First-principles data

When V_O near the a-Al2O3/β-Ga2O3(-201) interface (a-Al2O3 side, 0.7 Å from interface 2, local coordination 2 Al + 2 Ga) is calculated with HSE (remark: one site in one model; a lower structure may be missing; this method missed its lab check), the (+2/0) charge-state transition level above the valence-band edge of β-Ga2O3 is 3.77 eV, the transition level below conduction band of β-Ga2O3 (+2/0) is 0.42 eV, the (+2/0) charge transition level above the VBM of amorphous Al2O3 is 3.06 eV and the thermodynamic transition level (+2/0), energy below the conduction band minimum of amorphous Al2O3 is 2.38 eV.
When h-Al2Ti (with b the longer of the a and b axes) is calculated with RPBE + Boltzmann transport (remark: the same calculation in r2SCAN missed its lab check), the phonon-limited electrical resistivity along a at 373 K is 19.6 μΩ cm, the ρph along the b axis at 373 K is 27.4 μΩ cm, the ρc(373 K), phonon-limited is 34.0 μΩ cm and the orientationally averaged phonon-limited resistivity at 373 K is 25.6 μΩ cm.
We ran PBEsol ΔSCF on r2SCAN+rVV10 geometries on an F atom (bonded to Si of the surface; the higher in binding energy of 2 such) of reacted F2 (split into 2 × F (on Si)) on non-crystalline Si3N4 functionalized with NH2 at 4.3 groups/nm² and NH at 4.3 groups/nm² (coverage = 0.86/nm2) (remark: not checked against measurements; one small patch, and a learned potential made the glass; the surface is metastable, as it has a lower form; other products may be lower) and found that its BE(F 1s) − BE(F 1s, F bonded to F in F2 gas) is -6.87 eV.
We ran PBE0-D3(BJ)//ωB97X-D3(BJ) on the gas-phase dissociative ionization e⁻ + InMe2(nBu) → InMe2⁺ + nBu + 2 e⁻ (remark: not checked against measurements) and found that its thermochemical threshold at 0 K is 8.23 eV.
We ran HISS on an O vacancy near the interface of amorphous HfO2 on monolayer WS2 (3-coordinated site (all Hf) in amorphous HfO2, 6.1 Å away from interface 1) (remark: one site in one model; shallow levels aren't counted; includes a wider rearrangement of the stack; a lower structure may be missing) and found that its stable charge state across the band gap of monolayer WS2 is 2 e.
When the etch step (*O)3Si(CF3) + H2O(g) → (*O)3Si(OH) + CHF3(g) (H2O replacing CF3) on α-cristobalite SiO2(101) with 4.9 single silanols per nm² (1.63 nm² cell) is calculated with r2SCAN+rVV10, the E_HOMO − E_vac of the slab (after the step, any gaseous product desorbed) is -8.31 eV, the vacuum-aligned lowest unoccupied level of the product slab, free of gaseous products is -1.60 eV and the change in outward dipole moment per cell after the reaction step and removal of any gaseous product, relative to the surface before the step is 0.15 e Å.
We ran rev-vdW-DF2//r2SCAN+rVV10 on the reaction GeH4(g) + Cl* → H* + GeH3Cl(g) (exchange with a surface group; the two bonds swap partners) at a surface Si atom on chlorine-passivated silicon (001) 2×1 surface with one buried C atom just under the reaction site (surface cell area 2.36 nm²) (remark: not checked against measurements) and found that its E_ads of the unreacted molecule (negative = bound) is -0.14 eV, its reaction energy with both reactants and products at infinite separation is 0.20 eV, its reaction energy from separated reactants to adsorbed products, before desorption is -0.03 eV and its product desorption energy is 0.23 eV.
We ran HSE06-D3(BJ) on r2SCAN+rVV10 geometries on a parallel bilayer of SnSe2 on GaSe in AbbA BcA stacking (sites lettered from the bottom, anions in capitals, strained to a common lattice) (remark: not checked against measurements) and found that its electrostatic potential difference (vacuum above minus vacuum below) is -46.1 mV.
When the gas-phase reaction Hf(CH3)2Cp2 + Si(OH)(OSiH3)3 → Hf(CH3)Cp2(OH) + Si(CH3)(OSiH3)3 (second reactant: a molecular model of a lone silanol; surface modeled: silica) is calculated with ωB97X-D3(BJ), the entropy of reaction at 298 K and 1 bar is -18.4 J/(mol K) and the zero-point energy correction to the reaction enthalpy is 3.2 kJ mol⁻¹.
When the band of the bend of OH bonded to two Hf (the 2nd highest in wavenumber of 3 such; one mode per cell) at the reacting site after the step OH* + EtSH → SEt* + H2O on hydroxylated monoclinic HfO2(-111) slab carrying 2.3 bridging and 2.3 terminal OH groups per square nanometer (1.3 nm² supercell) is calculated with GGA-PBEsol (remark: such values missed their lab check in r2SCAN+rVV10; the product may have lower forms), the ν̃_harm is 945 cm-1.
When Ru thermal ALD on Ru(0001) with Ru(TMM)(CO)3 as precursor and O2 then NH3 as co-reactants (doses: 10 Pa for 2 s then 100 Pa for 10 s then 100 Pa for 10 s, with 5 s purges, tmm: trimethylenemethane) is calculated with a mean-field microkinetic model on RPBE//rev-vdW-DF2 (worse than guessing on published processes) (remark: this model missed its lab check; the model has no sink for the precursor's carbon, so any that stays limits growth; self-limited growth), the net per-cycle Ru growth at 200 °C is 2.2 atoms/nm², the net per-cycle Ru growth at 300 °C is 1.5 atoms/nm² and the net per-cycle Ru growth at 400 °C is 0.91 atoms/nm².
We ran LDA on perovskite SrTiO3 ((110) film at -1% biaxial strain, space group C2/m, pseudocubic axes a ≤ b, single domain at 0 K and fixed strain) (remark: the same calculation in r2SCAN+rVV10 missed its lab check; functionals disagree over twofold along one direction; functionals disagree on whether it's polar; omits the quantum motion that keeps real SrTiO3 non-polar) and found that its isotropic average of the static dielectric tensor is 377, its through-thickness static relative permittivity is 403, its εs along a is 462, its static permittivity εb is 476 and its static permittivity parallel to the c axis is 195.
We ran ωB97M-V//ωB97X-D3(BJ) on the gas-phase oxidative-addition pathway from CoCl2 + HCl to CoHCl3 (remark: this method missed its lab check on activation energies; the saddle lies below the product; spin-contaminated) and found that its enthalpy of the doublet transition state relative to the separated reactants at 298 K is 229.8 kJ mol⁻¹.
We ran r²SCAN on a RuAl bicrystal (CsCl structure type) with Al atoms replaced by Si at its Σ9 (221)[1-10] symmetric tilt boundary (GB solute coverage = 1.25 atoms nm⁻²) (remark: not checked against measurements) and found that its segregation energy relative to the equivalent site in bulk RuAl (negative if bound), most stable site is -0.32 eV.
We ran LAK on r2SCAN geometries on an O atom (bonded to 2 In, 1 Ga and 1 Zn; 3.50 Å from the defect) at an O vacancy (charge +2; the missing O was bonded to 3 In and 1 Zn; nearest metals In at 1.8 Å, Zn at 2.2 Å, In at 2.4 Å, In at 2.6 Å and Zn at 3.3 Å) in a-InGaZnO4 (cooling rate 270 K/ps) (remark: such values missed their lab check; a learned potential made the glass; includes a lasting rearrangement of the glass) and found that its nuclear quadrupole coupling constant C_Q of ¹⁷O is 3.67 MHz.
We ran r2SCAN ΔSCF on r2SCAN+rVV10 geometries on an S atom (bonded to H and C, and to Al of the surface) of intact adsorbed EtSH on pristine α-Al2O3(0001) (coverage = 0.73/nm2) (remark: its lab check passed, but had no case like this) and found that its S 2p3/2 binding energy (referenced to the vacuum level of the adsorbate-free surface, calibrated to one measured line) is 169.89 eV.